DFT results

- TiIrCoAl in F-43m: BEEF-vdW (remark: doubtful: the average over energy may be far from the value at the Fermi level itself, and can even change the other way) spin polarization near EF 61.10 %
- manganese orthogermanate, slab cut parallel to the (010) plane, ~14 Å thick: HSE06 (remark: not the ground state) net magnetization 1.43 μ_B/atom
- HfPt₂S₃Se₃ in No. 8, nanosheet, thickness of 3 layers: optB86b-vdW (remark: doubtful) E_vac − E_CBM 5.30 eV
- Sn₄SbAs₃S₂Te₈ in No. 8: rev-vdW-DF2 volumetric mass density 6.090 g/cm³, mean nearest-neighbor separation 2.888 Å, a-axis length 34.50 Å, cell parameter along the b axis 4.211 Å, unit cell dimension c 7.320 Å, angle between the a and c axes of the conventional cell 102.2 degrees